Calculated properties

Crystal; System; Method; Remark; Mg 2p3/2 binding energy (referenced to the vacuum level of the adsorbate-free surface, calibrated to one measured line) [eV]
bare (100) face of MgO; "surface Mg atom (bonded to 5 O; 2.2 Å below the adsorbate-free surface's top heavy atom) beside intact adsorbed ZrCl4, coverage 0.71 per nm²"; HSE06 ΔSCF on r²SCAN+rVV10 geometries; "its lab check passed, but had no case like this; its calibration, in a metal, may not carry over; a bond of the surface opens"; 53.64